Crystal  Symmetry  Case  Functional  Remark  Result
a free-standing (111) film of 8 cation layers cut from polar orthorhombic (Pca21) HfO2  -  polar axis c, with 1 × (OH⁻ added on the positive face and H⁺ added on the negative face) per 45 Å² cell  r2SCAN+rVV10  not checked against measurements  mean bond length in cation layer 7 (counted from the polarization's positive face) 2.130 Å; mean bond length in cation layer 8 (counted from the polarization's positive face) 2.110 Å
Cu  Fm-3m  Mg-N pair (Mg on Cu's site and interstitial N), 108-site supercell  RPBE on rescaled r2SCAN geometries  not checked against measurements  binding energy (of the most stable configuration found, positive if they attract) 0.367 eV
aqueous Si-Si bond oxidation reaction Si(SiH3)(OH)F-SiH3 + H2O2 (cluster model of silicon)  -  3 further explicit waters, etchant at 1 mol/L, multistep oxidation  ωB97M-V/SMD//B3LYP-D4  this method missed its lab check  electronic energy of the reactant complex relative to the separated reactants -31.6 kJ/mol; electronic energy of the first transition state relative to the separated reactants (Si-O forms and H transfer) -8.7 kJ/mol; electronic energy of the intermediate relative to the separated reactants (adduct) -13.8 kJ/mol; electronic energy of the second transition state relative to the separated reactants (Si-O forms, Si-Si breaks, O-O breaks and H transfer) 31.6 kJ/mol; electronic energy of the product complex relative to the separated reactants -590.3 kJ/mol
(0001) surface of wurtzite CoO bearing 5.7 bridging OH groups per square nanometre, representing cobalt native oxide  -  MoCl5 adsorbed, 1.40 nm² cell  transition-state theory on optB88-vdW//r2SCAN+rVV10  not checked against measurements; includes a rearrangement of the surface; this method nearly closes the oxide's gap  Arrhenius activation energy of molecular desorption (250 °C) 4.18 eV; log10 of the rate constant of molecular desorption in s⁻¹ (150 °C) -32.3; log10 of the rate constant of molecular desorption in s⁻¹ (250 °C) -22.8; log10 of the rate constant of molecular desorption in s⁻¹ (350 °C) -16.3; log10 of the rate constant of molecular desorption in s⁻¹ (450 °C) -11.7